surface reaction CH3OH* → CH3O* + H* over Rh(111) in the presence of 1.3 adsorbed acac groups per nm², 1.57 nm² cell, acac: acetylacetonate by harmonic transition-state theory on optB88-vdW//rev-vdW-DF2 (remark: the same calculation in rev-vdW-DF2 missed its lab check on clean surfaces' barriers; any barrier to entering the layer is left out) -> log₁₀ of the reaction probability per gas-surface collision at 300 °C, without blocking by the layer -2.8
SiH2Cl2 adsorbed on the clean GaP(110) surface, coverage 0.80 per nm², reacted: split into SiH2Cl (on P) and Cl (on Ga), 1 Si-Cl bond opened by RPBE-D3//r2SCAN+rVV10 (remark: the same calculation in r2SCAN+rVV10 missed its lab check; other products may be lower) -> ΔE_ads, reactive, from the gas phase (exothermic < 0) -1.17 eV
Si vacancy near the heterointerface of Si0.5Ge0.5 coherently grown on Si(001), depth 4.8 Å in Si (interface 1), site coordinated by 4 Si by r2SCAN meta-GGA (remark: one site in one model; the same calculation in HSE06 missed its lab check) -> energy of the 0/-1 transition level relative to the valence-band edge of Si0.5Ge0.5 0.04 eV, energy of the -1/-2 transition level relative to the valence-band edge of Si0.5Ge0.5 0.14 eV
α-cristobalite SiO2(101) surface with 4.9 single silanol groups per nm², band of the Mo-N stretch of NH bonded to Mo and N (one mode per cell) at the reacting site after the step O-MoCl4* + N2H4 → O-MoCl3(NHNH2)* + HCl (earlier: MoCl5 binds at O-H and loses Cl as HCl), A_cell = 1.6 nm² by rev-vdW-DF2 (remark: such values missed their lab check in r2SCAN+rVV10; the product may have lower forms) -> vibrational frequency in the harmonic approximation 563 cm-1
Zn at the coincidence interface of Ru(0001) with two sheets of graphene, one solute atom per 0.82 nm², matched at 13:16 surface cells, rotated by 13.9°, graphene strained by -1% and -1% by rev-vdW-DF2 (remark: the same calculation in r2SCAN missed its lab check; an idealized interface, with no sites tried inside the graphene) -> Rice-Wang strengthening energy η per solute atom (η < 0 for embrittlement, solute on the graphene side after separation) 1.59 eV
gallium zinc oxide (amorphous, 1 Ga per 1 Zn), Zn atom (bonded to 4 O at 1.90 to 2.04 Å), non-defective cell, melt-quench realization 4 by r2SCAN with semicore states (remark: such values missed their lab check; a learned potential made the glass) -> C_Q(⁶⁷Zn) 23.5 MHz
amorphous 10:1:1 indium-gallium-zinc oxide, In atom (bonded to 6 O; 3.81 Å from the defect) at interstitial H (charge -1; as H on metal; nearest metals Zn at 1.8 Å, In at 1.9 Å, In at 2.9 Å, In at 3.3 Å and In at 3.4 Å) by r2SCAN meta-GGA (remark: such values missed their lab check, which had only other elements; a learned potential made the glass; the structure isn't a minimum in HSE06; usually not the lowest form at this charge) -> C_Q (e²qQ/h) of ¹¹⁵In 229 MHz, quadrupole asymmetry parameter η 0.88
an O vacancy near the interface of amorphous La2O3 on amorphous HfO2, 4.9 Å into the amorphous La2O3 from interface 1, at a site bonded to 4 La by HISS (remark: one site in one model; not converged with the cell's size; the same calculation in HSE06 missed its lab check) -> U_eff (q = 0) 0.64 eV